First-principles data

IrAl [Pm-3m], Si randomly substituted for Al, 2.8 defects per 100 lattice sites, i.e. 6% of the Al sublattice by PBEsol => typical distance from Si to the nearest Si 4.38 Å, typical distance from Si to the nearest Al 3.00 Å, typical distance from Si to the nearest Ir 2.53 Å, typical distance from Al to the nearest Al 2.97 Å, typical distance from Al to the nearest Ir 2.58 Å, typical distance from Ir to the nearest Ir 2.98 Å